{"formula": "C₆Nb₂Ta₃Ti", "sg": "P1̄, triclinic", "case": "point defect V(C)⁰ (next to 2 Nb, 3 Ta and 1 Ti), 24-atom supercell, elemental reference states", "xc": "r²SCAN+SOC", "remark": "doubtful: it includes the strain energy of another functional's geometry", "formation energy E_f [eV]": 0.67}
{"formula": "Fe₃Hf₂Sn", "sg": "P6₃/mmc, hexagonal", "case": "point defect V(Fe)⁰, 36-atom supercell, elemental reference states", "xc": "mBEEF", "remark": "doubtful: it includes the strain energy of another functional's geometry", "formation energy E_f [eV]": 2.59}
{"formula": "Pt₂SrZr₂", "sg": "I4/mmm, tetragonal", "case": "point defect V(Sr)⁰, 25-atom supercell, elemental reference states", "xc": "r²SCAN+rVV10", "formation energy E_f [eV]": 2.73}
{"formula": "Au₃Ni", "sg": "P4/mmm, tetragonal", "case": "point defect V(Au)⁰ (12-fold site), 32-atom cell, Au-rich growth conditions", "xc": "HSE06", "remark": "doubtful: it includes the strain energy of another functional's geometry", "formation energy E_f [eV]": 0.77}
{"formula": "TaTi₂Zn₆", "sg": "P6/mmm, hexagonal", "case": "point defect V(Ti)⁰, 27-atom supercell, elemental reference states", "xc": "MACE-MPA-0 (machine-learned potential)", "formation energy E_f [eV]": 1.65}
{"formula": "Zn8SSe7", "sg": "R3m", "case": "neutral Zn interstitial, 48-atom cell, from the pure elements", "xc": "PET-OMat-S (machine-learned potential)", "formation energy E_f [eV]": 2.56}
{"formula": "Sc2AsSe", "sg": "P4/mmm", "case": "neutral As-on-Sc antisite (next to 4 As and 2 Se), 32-atom cell, from the pure elements", "xc": "LDA", "remark": "doubtful: it includes the strain energy of another functional's geometry", "formation energy E_f [eV]": 4.39}
{"formula": "Zn2Si3O8", "sg": "C2/m", "case": "neutral Si interstitial, 39-atom cell, from the pure elements", "xc": "HSE06", "formation energy E_f [eV]": 2.30}
{"formula": "GaIn₂P₃", "sg": "Cm, monoclinic", "case": "point defect V(P)⁰ (site 1 of 6), 36-atom supercell, elemental reference states", "xc": "r²SCAN+SOC", "remark": "doubtful: it includes the strain energy of another functional's geometry", "formation energy E_f [eV]": 3.15}
{"formula": "C₅Ta₂W₃", "sg": "Amm2, orthorhombic", "case": "point defect V(Ta)⁰, 30-atom supercell, elemental reference states", "xc": "LDA", "remark": "doubtful: it includes the strain energy of another functional's geometry", "formation energy E_f [eV]": 5.95}
{"formula": "CuPdSn₄", "sg": "Fmmm, orthorhombic", "case": "point defect Pd(Cu)⁰, 24-atom supercell, elemental reference states", "xc": "PET-MAD-S 1.6 (machine-learned potential)", "formation energy E_f [eV]": -1.26}
{"formula": "ordered Mg₀.₅Zn₁.₅SnO₄", "sg": "C2/m, monoclinic", "case": "point defect V(Sn)⁰, 28-atom supercell, elemental reference states", "xc": "r2SCAN", "formation energy E_f [eV]": 10.32}
{"formula": "Mg3Pt3In2", "sg": "P63/mcm", "case": "neutral Mg-on-In antisite, 32-atom cell, from the pure elements", "xc": "r²SCAN-L", "remark": "doubtful: it includes the strain energy of another functional's geometry", "formation energy E_f [eV]": -0.68}
{"formula": "ordered Mg₀.₂₅Cd₀.₂₅Zn₀.₅O", "sg": "P2/m, monoclinic", "case": "point defect Cd(Mg)⁰, 32-atom supercell, elemental reference states", "xc": "MACE-MPA-0+D3(BJ) (machine-learned potential)", "formation energy E_f [eV]": 3.37}
{"formula": "Bi5SbSe2Te7", "sg": "P1", "case": "neutral Bi interstitial, 30-atom cell, from the pure elements", "xc": "PET-OMat-S+D3(BJ) (machine-learned potential)", "formation energy E_f [eV]": 2.19}
{"formula": "K₃Nb₂O₉Ti", "sg": "P3̄m1, trigonal", "case": "point defect V(O)⁰ (next to 2 Nb), 30-atom supercell, elemental reference states", "xc": "PBEsol", "formation energy E_f [eV]": 0.20}
{"formula": "Mo3IrPtAl3", "sg": "R3", "case": "neutral Ir-on-Al antisite, 32-atom cell, from the pure elements", "xc": "PBEsol", "formation energy E_f [eV]": 0.31}
{"formula": "Mg2NiCu3", "sg": "R-3m", "case": "neutral Ni-on-Cu antisite, 24-atom cell, from the pure elements", "xc": "vdW-DF-cx", "remark": "doubtful: it includes the strain energy of another functional's geometry", "formation energy E_f [eV]": 0.00}
{"formula": "ordered VMn₂Ge₀.₅Si₀.₅", "sg": "P4/mmm, tetragonal", "case": "point defect v(V)⁰ (site 1 of 2), 32-atom supercell, elemental reference states", "xc": "GAM", "remark": "doubtful: it includes the strain energy of another functional's geometry", "formation energy E_f [eV]": 2.58}
{"formula": "IrAsTe", "sg": "P21/c", "case": "neutral Ir vacancy, 24-atom cell, from the pure elements", "xc": "r2SCAN", "formation energy E_f [eV]": 3.44}
{"formula": "Ca3Al4Sn2", "sg": "P31m", "case": "neutral Al vacancy (9-fold site), 54-atom cell, from the pure elements", "xc": "PBEsol", "formation energy E_f [eV]": 0.95}
{"formula": "Cd₆HgS₅Se₂", "sg": "R3m, rhombohedral", "case": "point defect V(S)⁰ (site 2 of 5), 42-atom supercell, elemental reference states", "xc": "vdW-DF3-opt1", "remark": "doubtful: it includes the strain energy of another functional's geometry", "formation energy E_f [eV]": 2.93}
{"formula": "Ge₄Rh₆Zr", "sg": "P6̄m2, hexagonal", "case": "point defect Zr(Ge)⁰ (9-fold site), 33-atom supercell, elemental reference states", "xc": "HSE06", "remark": "doubtful: it includes the strain energy of another functional's geometry", "formation energy E_f [eV]": 0.78}
{"formula": "Cd₂InO₆Sb", "sg": "R3, rhombohedral", "case": "point defect Oᵢ⁰, 30-atom supercell, elemental reference states", "xc": "HSE06", "remark": "doubtful: it includes the strain energy of another functional's geometry", "formation energy E_f [eV]": 1.91}